baddeleyite (ZrO2), O vacancy, charge +2, on the O site with 3 Zr at 2.05 to 2.16 Å, atom: Zr with 6 O at 2.04 to 2.22 Å, 2.3 Å from the defect
functional: PBEsol ΔSCF on r2SCAN geometries
remark: such values missed their lab check, which had only other elements
binding-energy shift of the Zr 3d photoemission peak from its position in the defect-free material: 0.48 eV